First-principles data

Within BLYP, Pt₅SnSb (#123) is found to have an electronic DOS in a window of about ±0.2 eV centered on the Fermi energy of 0.435 states/eV per atom.
Ru₂Ir₉Co (#123) (-1% (100) biaxial strain) was studied in PBEsol+DMFT, where its largest persistent d-electron local moment in the paramagnet equals 0.341 μB, its largest unscreened (instantaneous) d-shell local moment equals 1.557 μB and its m*/m_band equals 1.131.
Within HSE, Fe₆Co (#166) (under an applied pressure of 1.5 GPa) is found to have an electronic DOS in a window of about ±0.2 eV centered on the Fermi energy of 0.434 states/eV per atom, an electron spin polarization in an energy window around EF of -57.61 % and a largest on-site spin moment of 3.003 μB.
Nb4WCr3N4 (Amm2) was studied in r²SCAN, where its theoretical bandgap energy equals 0.0 eV.
Within r²SCAN, VTiSi₄ (#22) is found to have an atomic volume of 13 Å³ per atom.
Within MACE-MPA-0 (machine-learned potential), Li₂Ga₂S₃Te (#5) is found to have a softest optical mode frequency at q = 0 (negative if unstable) of 76.19 1/cm.
face-centered cubic Xe was studied in DFT-LDA, where its electron effective mass equals 0.39 m₀.
Within optB88-vdW, Ta₇Ni (#139) is found to have a theoretical bandgap energy of 0.0 eV.
Within DFT-LDA, CsInMo₂O₈ (#164) (remark: doubtful: it includes the strain energy of another functional's geometry) is found to have a ΔHf of -2.2 eV per atom.
Sn2Se3Te (P-6m2) was studied in SCAN+rVV10 (remark: doubtful: it includes the strain energy of another functional's geometry), where its ΔHf equals -0.1 eV per atom.
InN (F-43m) (at 10 GPa) was studied in rSCAN (remark: doubtful: the gap is so narrow that the bands may be crossed or inverted), where its theoretical Eg^dir equals 0.064 eV. Experimentally, InN (zincblende, F-43m) at ambient pressure has a band gap of 0.61 eV (direct).
YPd (#63) was studied in HSE, where its B0 equals 85 GPa.
Cd3Zn2Se3Te2 (R3m) (at 4 GPa) was studied in GGA-PBEsol, where its atomic volume equals 21 Å³ per atom.
Within HSE, InGaAl₅As₇ (#160) is found to have a θD from elastic constants of 363.3 K.
Within optB86b-vdW, TiZrCN (#99) is found to have an atomic volume of 11 Å³ per atom.
Within r²SCAN, In₇GaAs₄Bi₄ (#6) (uniaxially strained by -0.5% along [010]) is found to have an atomic volume of 32 Å³ per atom.